## 4H-SiC [P63mc], Mg on Si's site next to Si on C's site, 4H polytype, charge +1, spin 1/2, on the hexagonal site of Si and the quasi-cubic site of C, about Cs symmetry, nucleus: Si with 4 C at 1.88 to 1.89 Å, 5.0 Å from the atom with the most spin, mean of 2 alike
PBEsol on HSE06 geometries results
remark: this charge is never the stable one; the isotropic part lacks core polarization
²⁹Si a_iso: -14.9 MHz
b(²⁹Si) (A∥ = a + 2b): -2.32 MHz

## silicon, defect pair of Mn in an interstitial position and a Ga substitutional, charge +1, spin 5/2, about C3v symmetry, nucleus: Si with 3 Si at 2.35 to 2.40 Å, 1 Ga at 2.49 Å and 1 Mn at 2.71 Å, 2.71 Å from the atom with the most spin, mean of 3 alike
HSE06 results
remark: the isotropic part lacks core polarization
²⁹Si a_iso: -5.45 MHz
b(²⁹Si) (A∥ = a + 2b): -1.58 MHz